Calculated properties

gaseous Mo(NtBu)Me, name: (tert-butylimido)(methyl)molybdenum | ωB97M-V//ωB97X-D3(BJ) | energy change on structural relaxation of the cation after vertical ionization: -0.86 eV | ΔE_relax (anion, neutral geometry → anion geometry): -0.05 eV